Calculated properties

CsLiHgTe2 (cesium lithium mercury telluride) [I-4m2], V_Cs, Δμ at the growth limit of lowest defect ΔHf
functional: r²SCAN+rVV10 with HSE06 band edges
formation energy in the 0 charge state with the Fermi level at the valence band maximum: 1.22 eV
formation energy in the -1 charge state with the Fermi level at the valence band maximum: 1.26 eV

CuAu-I ordered InGaAs2 [P-4m2], Sn on In's site, in the growth that favours it most
functional: r²SCAN+rVV10 with HSE06 band edges
formation energy in the +1 charge state with the Fermi level at the valence band maximum: -0.46 eV
formation energy in the 0 charge state with the Fermi level at the valence band maximum: 0.24 eV

Janus SnSeS, H_i, Δμ at the growth limit of lowest defect ΔHf
functional: r²SCAN+rVV10 with HSE06 band edges
remark: further charges may be stable
formation energy in the +1 charge state with the Fermi level at the valence band maximum: -0.13 eV

SrZn2As2 (strontium zinc arsenide) [P-3m1], Zn_As, Δμ at the growth limit of lowest defect ΔHf
functional: r²SCAN with HSE06 band edges
formation energy in the +3 charge state with the Fermi level at the valence band maximum: 2.07 eV
formation energy in the +2 charge state with the Fermi level at the valence band maximum: 1.86 eV
formation energy in the +1 charge state with the Fermi level at the valence band maximum: 1.89 eV
formation energy in the 0 charge state with the Fermi level at the valence band maximum: 2.28 eV
formation energy in the -1 charge state with the Fermi level at the valence band maximum: 2.88 eV
formation energy in the -2 charge state with the Fermi level at the valence band maximum: 3.85 eV

Ta2PdS6 (tantalum palladium sulfide) [C2/m], Pd_i, Δμ at the growth limit of lowest defect ΔHf
functional: r²SCAN+rVV10 with HSE06 band edges
remark: further charges may be stable
formation energy in the +2 charge state with the Fermi level at the valence band maximum: -0.04 eV
formation energy in the +1 charge state with the Fermi level at the valence band maximum: 0.20 eV
formation energy in the 0 charge state with the Fermi level at the valence band maximum: 0.48 eV

Bi10O12(SeO4)3 [C2], Bi_i, in equilibrium with the host's decomposition products
functional: r²SCAN with HSE06 band edges
formation energy in the +3 charge state with the Fermi level at the valence band maximum: -1.99 eV
formation energy in the +1 charge state with the Fermi level at the valence band maximum: 1.16 eV

MgScGaO4 (magnesium scandium gallium oxide) [Imma], V_Sc, Δμ at the growth limit of lowest defect ΔHf
functional: r²SCAN with HSE06 band edges
formation energy in the +2 charge state with the Fermi level at the valence band maximum: 4.05 eV
formation energy in the +1 charge state with the Fermi level at the valence band maximum: 5.00 eV
formation energy in the -2 charge state with the Fermi level at the valence band maximum: 8.15 eV
formation energy in the -3 charge state with the Fermi level at the valence band maximum: 11.03 eV

Cu2HgSnSe3S [Cm], V_Hg, Δμ at the growth limit of lowest defect ΔHf
functional: r²SCAN with HSE06 band edges
remark: further charges may be stable
formation energy in the 0 charge state with the Fermi level at the valence band maximum: 1.55 eV
formation energy in the -2 charge state with the Fermi level at the valence band maximum: 1.84 eV

silicon pyrophosphate (SiP2O7) [P6_3/m], H_i, Δμ at the growth limit of lowest defect ΔHf
functional: r²SCAN with HSE06 band edges
formation energy in the +1 charge state with the Fermi level at the valence band maximum: -1.94 eV
formation energy in the 0 charge state with the Fermi level at the valence band maximum: 3.07 eV
formation energy in the -1 charge state with the Fermi level at the valence band maximum: 7.42 eV

ZrMo2O8 [C2/m], O vacancy, site 4i at 0.16 0 0.28, in the growth that favours it most
functional: r²SCAN+rVV10 with HSE06 band edges
remark: further charges may be stable
formation energy in the +2 charge state with the Fermi level at the valence band maximum: -3.73 eV
formation energy in the +1 charge state with the Fermi level at the valence band maximum: -0.76 eV

SrSi7P10 [P1], interstitial Sr, in the growth that favours it most
functional: r²SCAN with HSE06 band edges
remark: further charges may be stable
formation energy in the +2 charge state with the Fermi level at the valence band maximum: 1.36 eV
formation energy in the +1 charge state with the Fermi level at the valence band maximum: 2.64 eV
formation energy in the 0 charge state with the Fermi level at the valence band maximum: 3.98 eV

Sc4SeS5 [C2/m], N on Se's site, in the growth that favours it most
functional: r²SCAN with HSE06 band edges
remark: further charges may be stable
formation energy in the +1 charge state with the Fermi level at the valence band maximum: 3.48 eV
formation energy in the 0 charge state with the Fermi level at the valence band maximum: 2.51 eV
formation energy in the -1 charge state with the Fermi level at the valence band maximum: 2.62 eV